First-principles data

[r2SCAN meta-GGA] TaRuP (Pnma): average DOS within approximately ±0.4 eV of the Fermi level = 0.300 states/eV per atom
[r2SCAN meta-GGA] CsCl-type RuSi (Pm-3m), In substituting for Ru, 1 in 16: average DOS within approximately ±0.4 eV of the Fermi level = 0.242 states/eV per atom
[GGA-PBEsol] Co2Ni3Cu2Al7 (Amm2): average DOS within approximately ±0.4 eV of the Fermi level = 0.392 states/eV per atom
[GGA-PBEsol] Cd2Zn3O5 (R-3m), Mn-on-Zn substitution (MnZn) (site 1 of 2), 1-in-12 replacement (remark: doubtful: the moment doesn't fit the electron count, so bands are partly filled on this k-mesh): average DOS within approximately ±0.4 eV of the Fermi level = 0.061 states/eV per atom, spin polarisation of the electronic states near the Fermi level = 69.89 %, net spin magnetization integrated over the cell = 4.594 μ_B, maximum local spin moment = 3.925 μ_B